First-principles data

RuO₄ on a Si(100)-(2×1) slab whose dimer atoms each carry one Cl, 0.85 intact molecules per nm² by r2SCAN+rVV10 (remark: at best metastable, as a reacted form is lower in r2SCAN+rVV10; a bond of the surface opens) → vacuum level shift upon adsorption 0.12 eV